formula & space group & system & theory & remark & result \\
\hline
Al$_{3}$Ti & I4/mmm & vacancy-mediated migration of La, substitutional on the Al site, paired with V_Al & r2SCAN & this method missed its lab check & Q at fixed vacancy concentration 0.79 eV \\
gaseous Ga(NHMe) & - & name: (methylamido)gallium & binary-encounter-Bethe (BEB) theory on Hartree-Fock orbitals with an ωB97M-V threshold & not checked against measurements & Maxwell-averaged electron ionisation rate coefficient ⟨σv⟩ at T$_{e}$ = 2 eV 5.2e-16 m³/s; Maxwell-averaged electron ionisation rate coefficient ⟨σv⟩ at T$_{e}$ = 3 eV 3.1e-15 m³/s; Maxwell-averaged electron ionisation rate coefficient ⟨σv⟩ at T$_{e}$ = 5 eV 1.6e-14 m³/s; Maxwell-averaged electron ionisation rate coefficient ⟨σv⟩ at T$_{e}$ = 10 eV 6.9e-14 m³/s \\
non-crystalline In–Ga–Zn oxide with [In]:[Ga]:[Zn] = 4:1:1 & - & In atom (bonded to 5 O; to 6 O without the defect; 2.26 Å from the defect) at an O vacancy (charge 0; the missing O was bonded to 2 In and 2 Ga; nearest metals Ga at 1.5 Å, Ga at 1.7 Å, In at 2.3 Å, In at 2.4 Å and Ga at 3.4 Å) & r2SCAN & such values missed their lab check, which had only other elements; a learned potential made the glass; the structure isn't a minimum in HSE06 & nuclear quadrupole interaction constant C_Q(¹¹⁵In) 120 MHz; η$_{Q}$ 0.62 \\
Ru(0001) surface & P6$_{3}$/mmc & without surface reconstruction & RPBE on rescaled PBEsol geometries & not checked against measurements & surface energy per unit area 2.39 J m-2 \\
2H-Se$_{2}$W & - & P-for-Se substitution, 2H polytype, at the measured lattice, charge -1, atom: W with 1 P at 2.44 Å and 5 Se at 2.52 to 2.54 Å, 2.4 Å from the defect & HSE06 ΔSCF on r2SCAN geometries & such values missed their lab check, which had only other elements & W 4f binding energy shift with respect to the pristine bulk -0.61 eV \\
H-terminated Ge(110) except at the reaction site & - & reaction Ge2H6(g) → Ge2H5* + H* (dissociative adsorption) at two bonded surface atoms (bare Ge and bare Ge), lateral cell area of 1.36 nm² & RPBE//r2SCAN+rVV10 & r2SCAN+rVV10 missed its lab check on barriers & activation energy from the adsorbed state 0.76 eV; transition-state energy relative to the separated reactants 0.97 eV; reverse activation barrier E$_{a}$(rev) 1.79 eV; overall energy barrier (largest rise from any state to a later one) 0.97 eV \\
CN overlayer on the Al-terminated (110) face of γ-TiAl & - & lateral cell area: 1.37 nm² & rev-vdW-DF2 & not checked against measurements; the surface itself rearranges; lies above a mixture of thinner and denser layers in rev-vdW-DF2; may be far too high, as forms that rebuild the surface were set aside & average formation energy ΔE$_{form}$ per adsorbed species at 11.7 adsorbates/nm², with gaseous CH$_{4}$, NH$_{3}$ and H$_{2}$ as references 1.59 eV \\
gas-phase ion-pair formation e⁻ + B(SiMe3)Cl2 → BCl2⁻ + SiMe3⁺ + e⁻ & - & - & ωB97M-V//ωB97X-D3(BJ) & not checked against measurements & reaction threshold energy from thermochemistry at 0 K 8.57 eV \\